Simulation summary

## the reaction CH2C(C)O* → CHC(C)O* + H* on Mo(321)
harmonic transition-state theory on optB88-vdW//rev-vdW-DF2 results
remark: the same calculation in rev-vdW-DF2 missed its lab check on barriers
log10 of the forward rate constant in s⁻¹ (200 °C): 7.3
log10 of the forward rate constant in s⁻¹ (300 °C): 8.3
log10 of the forward rate constant in s⁻¹ (400 °C): 9.0
log10 of the backward rate constant in s⁻¹ (300 °C, per site at unit coverages): 3.9